First-principles data

Task: estimate the r2SCAN result for RuHfCa2O6 [P4/mmm, No. 123].
Answer: calculated electronic band gap 0.00 eV

Task: estimate the revPBE result for SnRh2Ni [Fm-3m, No. 225].
Answer: calculated electronic band gap 0.00 eV

Q: What does PBEsol give for HgCdPBr [Pmm2, No. 25] ([010] axis strained by +1.5%, remaining dimensions unchanged)?
A: The calculated electronic band gap is 0.82 eV.

Q: What does LDA give for α-zirconium monosilicide [Pnma, No. 62] (constrained to the ZrGe lattice)?
A: The calculated electronic band gap is 0.00 eV.
When unstrained ZrSi (B27, Pnma) is measured, the band gap is 0 eV (metallic, no gap).